Crystal	Space group	Theory	Refractive index for light polarized perpendicular to the c axis	n_c
InMg₂SbO₆	R3	DFT-r2SCAN	1.928	1.921